Simulation summary

r2SCAN+rVV10 gives the reaction O-H* + Fe(iPr-amd)2 → O-Fe(iPr-amd)* + HiPr-amd (first ligand exchange; iPr-amd = N,N'-diisopropylacetamidinato) on α-cristobalite SiO2(101) with 4.9 single silanols per nm² (1.63 nm² cell) a TS distance between the H and N atoms that become bonded of 1.65 Å, a TS distance between the Fe and O atoms that become bonded of 2.61 Å, a d(O–H) at the TS (bond cleaved) of 1.01 Å, a R(Fe-N) in the transition-state geometry, shorter of the two bonds broken of 2.00 Å, a TS bond length of the longer of the two Fe–N bonds that are cleaved of 2.37 Å and a lower bound on the imaginary frequency of the transition state of 102 cm^-1.
rev-vdW-DF2 gives an ordered monolayer of the carboxylic acid C19H38O2 (R-COOH → RCOO* + H*, R = octadecyl, H* on a surface anion) on uncoated AlN(10-10) substrate (areal density 3.24 nm⁻², 1-molecule supercell) (remark: this kind of calculation missed its lab check) an adlayer thickness from the outermost atom of the uncoated surface to that of the adsorbates, disregarding hydrogen of 16.1 Å.
DD-RSH-CAM predicts that a silver dopant on an yttrium site (Ag_Y) in rhombohedral yttrium oxyfluoride in R-3m (remark: the carriers may be the host's own; a charge may not be stable; a further charge may be stable) has a most positive stable charge of 2 e.
PBEsol on HSE06 geometries gives the silicon-nitrogen pair (Si_Ge–N_Ge) in germanium-I (at the measured lattice, charge 0, spin 1/2, about Cs symmetry, nucleus: Ge with 4 Ge at 2.45 Å, 6.16 Å from the atom with the most spin) (remark: the isotropic part lacks core polarization) an a_iso(⁷³Ge) of -10.4 MHz and a ⁷³Ge dipolar hyperfine constant T (A∥ = a_iso + 2T) of -0.84 MHz.
r2SCAN+rVV10 predicts that the reaction Sn-O + NH3 → Sn-NH2 + H-O of one molecule with one Sn-O bond in amorphous SnO2 (at one 2.01 Å bond picked for a low transition state, with the attacked Sn bonded to 6 O, and the leaving O to 3 Sn at angles of 132° and 138° to the bond) (remark: not checked against measurements; a learned potential made the glass; other bonds change too; the search is unsure in glasses with a metal) has a pre-reaction complex (PRC) formation energy from the free gas molecule and the empty glass host of -0.44 eV.
r2SCAN gives a Zn atom (neighbours O at 1.93, 2.08 and 2.09 Å; H at 1.63 and 2.19 Å; nearest metal Zn at 2.72 Å; 1.63 Å from the defect) at an O vacancy holding two H (charge 0; as two H on metals; the missing O was bonded to 4 Zn; nearest metals Zn at 2.0 Å, Zn at 2.1 Å, Zn at 2.4 Å, Zn at 2.8 Å and Zn at 2.9 Å) in non-crystalline Ga-Zn oxide of metal composition Ga:Zn = 1:5 (remark: such values missed their lab check; a learned potential made the glass; includes a lasting rearrangement of the glass) a ⁶⁷Zn quadrupolar coupling constant C_Q of -21.9 MHz and an EFG asymmetry parameter η of 0.76.
PBEsol on rescaled r2SCAN geometries (VASP) predicts that Pb on Au's site at the coherent twin boundary on (111) in Au (gold) in Fm-3m (referenced to the corresponding site in the bulk crystal) (remark: not checked against measurements) has an E_seg (hexagonal stacking, 0.0 Å from the fault midplane) of -0.075 eV and a site energy ΔE in a cubic (ABC) stacking environment, 2.4 Å from the central plane of the planar defect of -0.050 eV.
r2SCAN predicts that an O atom (bonded to 1 In and 3 Zn; 2.93 Å from the defect) at an O vacancy with one H 2.6 Å away (charge -1; as H on metal; the missing O was bonded to 3 In and 1 Zn; the metals nearest to the vacant site are In at 1.8 Å, Zn at 2.3 Å, In at 2.3 Å, In at 2.6 Å and Zn at 2.8 Å) in amorphous In-Ga-Zn oxide (In:Ga:Zn = 2:1:3) (remark: not checked against measurements; a learned potential made the glass; it may ionize in a larger cell; metals trap two of the electrons, and in HSE06 such forms are almost never as stable as charge +1; without the cell's charged background, about 0.2 eV higher per unit of positive charge; with the core hole its sign may differ) has an initial-state chemical shift of the O 1s binding energy from its mean in the defect-free film of -0.30 eV and an initial-state chemical shift of the O 1s XPS binding energy from the same atom's defect-free value of 0.21 eV.
rev-vdW-DF2 predicts that chd adsorbed on Ru(0001) precovered with 1.3 PhEt per nm² (1.59 nm² cell, PhEt: ethylbenzene, chd: 1,3-cyclohexadiene) has a net Bader charge of the adsorbate of -0.42 e, a change in work function due to adsorption of -0.41 eV and a highest harmonic wavenumber of the adsorbate of 3033 cm^-1.
HSE06 on r2SCAN geometries gives a Zn atom (neighbours O at 1.97, 2.00 and 2.03 Å; H at 1.64 Å; nearest metal Zn at 2.97 Å; 1.64 Å from the defect) at interstitial H (charge -1; as H on metal; nearest metals Zn at 1.6 Å, Zn at 1.8 Å, Zn at 2.9 Å, In at 2.9 Å and In at 3.1 Å) in non-crystalline In-Zn oxide of metal composition In:Zn = 2:1 (remark: such values missed their lab check; a learned potential made the glass; usually not the lowest form at this charge) a ⁶⁷Zn quadrupolar coupling constant C_Q of -15.5 MHz and an EFG asymmetry parameter η of 0.33.
rev-vdW-DF2 gives CH2C(C)CH* on Al/Ru-terminated RuAl(110) a net Bader charge of the adsorbate of -1.46 e, a ΔΦ (after minus before adsorption) at one adsorbate per 1.01 nm² of -0.30 eV and a highest harmonic wavenumber of the adsorbate of 3090 cm^-1.
HSE06 ΔSCF on r2SCAN+rVV10 geometries gives a Si atom (bonded to 4 Cl, and to O of the surface) of intact adsorbed SiCl4 on hydroxylated (001) surface of monoclinic HfO2 with 7.6 bridging OH groups per nm² (areal coverage of 0.95 per square nanometer) (remark: not checked against measurements) a XPS chemical shift of Si 2p3/2 vs. Si bonded to 4 Cl in SiCl4(g) of -1.53 eV.
r2SCAN predicts that the carbon-carbon pair (C_O–C_O) in beta-gallium oxide (charge +1, at a 3-fold site of O, Ci symmetry, local vibrational mode: the only one, mainly a stretch of C-C) (remark: its lab check passed, but had no case like this) has a wave number within the harmonic approximation of 1641 cm^-1 and a harmonic frequency with both ¹²C atoms of the defect replaced by ¹³C of 1577 cm^-1.
rev-vdW-DF2 predicts that the decomposition of surface-bound CCHCHCHCO to surface-bound CCHCHCHC and oxygen adatom on Rh(100) (remark: this method missed its lab check) has an activation barrier relative to the adsorbed reactant of 0.95 eV.
HSE06 predicts that near-interface V_O in a HfO2/SiO2/Si(110) heterostructure (0.2 Å past interface 1, in the a-SiO2 film covering the top (110) face of Si, site's bonded neighbours: 2 Si) (remark: one site in one model; this method missed its lab check) has a 29Si isotropic hyperfine interaction at the main spin-bearing atom, charge state +1 of -237.6 MHz.
r2SCAN+rVV10 predicts that the reaction Si-C + CH3OH → Si-OCH3 + H-C of one molecule with one Si-C bond in amorphous SiOCN with 11% H (modelled as Si40O40N18C10H14) (at one 1.86 Å bond picked as typical, with the attacked Si bonded to 2 O, 1 N and 1 C, and the leaving C to 2 H and 2 Si at angles of 109°, 110° and 112° to the bond) (remark: the glass is a bond-switching model; other bonds change too) has a zero-point vibrational energy correction to the reaction energy (isolated molecule and bare glass as reactants) of 0.12 eV.
r2SCAN on HSE06 geometries gives the hafnium-aluminum pair (Hf_Zr–Al_Zr) in monoclinic zirconia in P21/c (charge 0, spin 1/2, about C1 symmetry, nucleus: Zr with 7 O at 2.05 to 2.32 Å, 2.32 Å from the atom with the most spin) (remark: a lower, rearranged state exists) an e²qQ/h (⁹¹Zr) of -36.7 MHz and a net spin within the atom's Voronoi cell of -0.012 electrons.
r2SCAN on HSE06 geometries predicts that the copper-magnesium pair (Cu_i–Mg_Al) in corundum (alumina) (charge -1, spin 1/2, about C3 symmetry, nucleus: O with 3 Al at 1.79 to 1.85 Å and 1 Mg at 2.20 Å, 1.79 Å from the atom with the most spin, mean of 3 alike) (remark: this charge is never the stable one; in a test radical the isotropic part was over 25% off the all-electron value) has an isotropic part of the ¹⁷O hyperfine tensor of -29.4 MHz and an anisotropic part b of the ¹⁷O hyperfine interaction (A∥ = a_iso + 2b) of -2.40 MHz.
HSE06 gives interstitial O atom in the vicinity of the a-HfO2/a-InGaZnO4 interface (interface 1, 0.0 Å deep in a-HfO2, charge +2 bonded to 2 O, charge -2 bonded to 1 Ga + 1 Hf + 1 Zn) (remark: one site in one model; includes a wider rearrangement of the stack; the defect moves or rebonds away from this site; its depth differs with its charge; this method missed its lab check) an effective U for charge state +1 of 0.28 eV.
r2SCAN molecular dynamics gives one impact of a neutral 25 eV Ar atom on bare TiN(100) slab (normal incidence, aimed 0.1 Å from the highest Ti atom, along a line passing 0.10 Å from Ti 0.2 Å below the top and 0.10 Å from N 2.2 Å below the top, slab at 0 K, depths measured down from the host's highest atom, negative above it) (remark: one trajectory, not a mean) an increase in potential energy at t = 172 fs of 8.60 eV and an increase in potential energy at t = 214 fs of 10.04 eV.
r2SCAN predicts that interstitial H in amorphous In-W-Zn oxide (In:W:Zn = 3:1:2) (charge -1, as a hydroxyl whose O is bonded to Zn at 2.07 Å, Zn at 2.13 Å, In at 2.14 Å, with the next O 1.81 Å from H) (remark: a learned potential made the glass; this method's wavenumbers just missed their lab check) has a harmonic O–H bond-stretching wavenumber of 3538 cm^-1, a r(O–H) of 0.975 Å and a Bader net charge on hydrogen of 0.62 e.
r2SCAN predicts that an iron interstitial (Fe_i) in 4H-silicon carbide in P63mc (4H polytype, charge -2, atom: Si with 4 C at 1.88 to 1.95 Å and 1 Fe at 2.21 Å, 2.2 Å from the defect) has a Si Bader charge q (ground state) of 2.63 e and a defect-induced change in the Bader charge on silicon of -0.10 e.
r2SCAN on HSE06 geometries predicts that the fluorine-boron pair (F_N–B_Ga) in wurtzite gallium nitride in P63mc (charge +1, spin 1/2, about C1 symmetry, nucleus: Ga with 3 N at 1.95 to 1.96 Å, with the most spin) (remark: this charge is never the stable one) has a ⁶⁹Ga quadrupolar coupling constant C_Q of 26.6 MHz and a net spin within the atom's Voronoi cell of 0.367 electrons.
HSE06 predicts that the manganese-gallium pair (Mn_i–Ga_Si) in c-silicon (total magnetic moment 5 μB for q = +1 and 4 μB for q = 0) (remark: such values missed their lab check) has a photoluminescence linewidth at 0 K for recombination of a valence-band hole with the defect in charge state 0 of 0.11 eV.